Q: What does LDA give for Mo-site W (WMo) in Nb2Mo2AlC3 in P63/mmc (25% W)?
A: The density of states within about 0.4 eV of the Fermi level is 0.460 states/eV per atom.